First-principles data

Compound	Case	Method	Remark	Result
reaction [In(OH)3–NH2]⁻(aq) + HF(aq) (In–N cleavage, cluster model of InN in alkali)	with 3 extra explicit water molecules and 1 M etchant, route where the new group first attaches to the metal	ωB97M-V/SMD//B3LYP-D4	this method missed its lab check; includes the metal's uptake of water; the metal may hold too few waters	electronic complexation energy (reactant complex minus separated reactants) -155.9 kJ/mol; electronic energy of the In–F bond-forming first transition state with respect to the separated reactants -132.5 kJ/mol; electronic energy, with respect to the isolated reactants, of the intermediate with the bond unbroken and a new group other than H2O bound to the metal centre -173.0 kJ/mol; electronic energy of the second transition state (In–N bond breaking) with respect to the isolated reactants -124.5 kJ/mol; electronic energy of the product complex relative to the isolated reactants -135.3 kJ/mol
removal of one chlorine atom from an isolated TiCl(NH2)2 molecule to leave Ti(NH2)2	-	r²SCAN-D4//ωB97X-D3(BJ)	not checked against measurements	bond cleavage energy at 0 K 5.12 eV
Sb on Si sites at the (211) twin boundary in C11b MoSi2	solute on the roomiest Si site, 0.85 nm² of boundary per solute atom	r²SCAN	not checked against measurements	E_seg relative to a substitutional site in bulk MoSi2 (negative if bound) -1.05 eV
amorphous TiO2 with 4.1 OH per 100 Å² of surface	reaction O-[C4H12NSi]* + Ru(EtCp)2 → O-Ru(EtCp)* + [C4H12NSi]EtCp* (Ru(EtCp)2 = bis(ethylcyclopentadienyl)ruthenium) at a full inhibitor layer of bis(dimethylamino)dimethylsilane (bound by SiMe2(NMe2)2 + H* → SiC4H12N* + C2H7N; 2.0 per nm²), supercell area 1.46 nm², p_gas = 10 Pa	transition-state theory on HSE06-D3(BJ)//r²SCAN+rVV10	not checked against measurements; one patch of a glass that a learned potential made; with estimated vibrations	log10 of the first-order rate constant for reaction of the adsorbed species, in s⁻¹, at 250 °C -22.2
amorphous hydrogenated silicon carbonitride (a-SiCN:H) containing 21 at.% hydrogen (Si46N32C26H28 model)	one HF molecule, static, min.-energy site, 1 cell, d(center–nearest atom) = 2.26 Å in pristine glass, min. contact d(H···N) = 1.64 Å	r²SCAN+rVV10	the glass is a bond-switching model; for the intact gas, which may also react with the glass	net molecular charge (Bader) -0.10 e; bond length r of the molecule 0.988 Å; largest single-atom displacement of the glass network 0.27 Å; glass deformation energy E_def 0.10 eV
sapphire (Al2O3)	Al-site In, charge +1, spin 1/2, about C1 symmetry, nucleus: Al with 6 O at 1.85 to 1.97 Å, 3.23 Å from the atom with the most spin	PBEsol on HSE06 geometries	the isotropic part lacks core polarization	²⁷Al Fermi contact coupling A_iso -5.13 MHz; ²⁷Al anisotropic hyperfine constant b (A∥ = a + 2b) 0.45 MHz
an O vacancy near the interface of Si4O5N2 on Si(001)	0.6 Å into the amorphous Si4O5N2 from interface 1, at a site bonded to 2 Si	HSE06	one site in one model	net spin magnetic moment in charge state +2 0.00 μB; minimum Si–Si distance across the vacancy (q = +2) 4.64 Å
polar orthorhombic (Pca21) HfO2	(001) layer strained biaxially by +1%, no domain walls, long axis as 1 and polarization direction as 3, fluorite taken as the nonpolar reference	LDA	not checked against measurements	piezoelectric tensor element e33 -1.74 C/m²; piezoelectric tensor element e31 -1.66 C/m²; piezoelectric tensor element e32 -1.42 C/m²; piezoelectric tensor element e15 -0.28 C/m²; piezoelectric tensor element e24 0.64 C/m²